According to ωB97M-V/SMD//B3LYP-D4, the third transition state in the aqueous cleavage of the Ti-N bond of Ti(OH)3-NHTi(OH)3 (a cluster model of the oxidised surface of a nitride of Ti) by H2O2 (keeping its O-O bond) (3 further explicit waters, etchant at 1 mol/L, a path on which the metal first binds the new group; at this point: H transfer) has a WBI of the Ti–N bond to the leaving group of 0.38, a charge of the central Ti in Knizia's intrinsic atomic orbital scheme of 1.46 e and an IAO atomic charge on the departing N atom of -0.92 e.